Computed values

## H-terminated Si(001)-(2×1) except at the reaction site, reaction SiHCl(g) → SiHCl* (addition to dangling bonds; the Si atom bridges the two sites) at the two atoms of one dimer (bare Ge and bare Ge), 2.36 nm² surface cell
transition-state theory on HSE06-D3(BJ)//r2SCAN+rVV10 results
remark: r2SCAN+rVV10 missed its lab check on barriers; a barrierless path may exist
log10 of the rate constant of crossing the barrier in s⁻¹ (from the adsorbed state, 400 °C): 11.4
log10 of the rate constant of crossing the barrier in s⁻¹ (from the adsorbed state, 600 °C): 11.7
log10 of the rate constant of crossing the barrier in s⁻¹ (from the adsorbed state, 800 °C): 11.9
log10 of the rate constant of crossing the barrier in s⁻¹ (from the adsorbed state, 1000 °C): 12.0